DFT results

Crystal & Space group & Case & Theory & Result \\
\hline
LiSc4O5 & I4/m & (001) surface & DFT-r2SCAN & vacuum work function 2.58 eV \\
tetragonal B$_2$RuV$_2$ & #127 & - & DFT-r2SCAN & crystallographic density D$_x$ 7.51 g/cm^3; energy relative to competing phases 61 meV/atom; cohesion energy 6.28 eV/atom; DOS at the Fermi level 0.70 per eV per atom \\